Calculated properties

At the DFT (LDA) level, a two-dimensional (2D) nanosheet of InI3 shows a m_h* (harmonic average over directions) of 0.549 m0. At the PET-OMat-S+D3(BJ) (machine-learned potential) level, Xe (Fm-3m) shows a volume of 62.7 A^3/atom.